Computed values

[GGA-PBEsol] hydrogen interstitial at the coincident-site interface joining NiAl(110) to the Ta-terminated WC-type TaN(0001) face, one solute atom per 1.51 nm², matched at 13:20 surface cells, rotated by 16.1°, TaN strained by 1.5% and -0.6% (remark: not checked against measurements; an idealized interface, with no sites tried inside the TaN): minimum segregation energy over all sites, referenced to an interstitial site in bulk NiAl (negative = attractive) = -0.83 eV
[RPBE] interstitial C at the Σ3 (112)[1-10] symmetric tilt grain boundary in CsCl-type NiAl, one solute atom per 0.80 nm² (remark: not checked against measurements): minimum segregation energy over all sites, referenced to an interstitial site in bulk NiAl (negative = attractive) = -1.00 eV
[RPBE] NiAl(110) / cubic 3C-SiC(111) (Si-terminated) coincidence interface containing interstitial N, one solute atom per 1.16 nm², matched at 10:14 surface cells, rotated by 10.9°, SiC strained by 1.4% and -0.6% (remark: not checked against measurements; an idealized interface, with no sites tried inside the SiC): minimum segregation energy over all sites, referenced to an interstitial site in bulk NiAl (negative = attractive) = -2.67 eV
[RPBE] interstitial B at the coincidence interface of NiAl(110) with bcc Ta(110), one solute atom per 0.70 nm², matched at 2:3 surface cells, rotated by 0°, Ta strained by 0.1% and 0.1% (remark: not checked against measurements; an idealized interface, with no sites tried inside the Ta): minimum segregation energy over all sites, referenced to an interstitial site in bulk NiAl (negative = attractive) = -3.71 eV